DFT results

HISS run on hafnon (HfSiO4), Ge-for-Hf substitution, net magnetization 1 μB (q = -1), 0 μB (q = -2) (remark: one charge is never the lowest (negative U); this method missed its lab check) finished: double acceptor level (−/2−) above E_v = 4.48 eV, double acceptor level (−/2−) below E_c = 3.73 eV
DD-RSH-CAM run on cubic CaF2, B-for-Ca substitution (remark: a charge may not be stable; the host's gap may be too wide; this method missed its lab check) finished: triple acceptor level (2−/3−) above E_v = 12.26 eV, triple acceptor level (2−/3−) below E_c = 1.08 eV
DD-RSH-CAM run on alpha-Si3N4, Sn-for-Si substitution, 6c site, 4-fold coordinated by nitrogen, average site–N distance 1.74 Å (remark: the carriers may be the host's own; a charge may not be stable) finished: transition level (2−/4−) above E_v = 6.71 eV, transition level (2−/4−) below E_c = 0.55 eV
HSE06 hybrid DFT run on zinc-blende InSb [F-43m], interstitial C (remark: an unsure finite-size correction; a lower state may be missing; spin-orbit coupling matters here, and is left out; this method missed its lab check) finished: donor level (+/0) above E_v = 0.36 eV, donor ionization energy (+/0) = 0.00 eV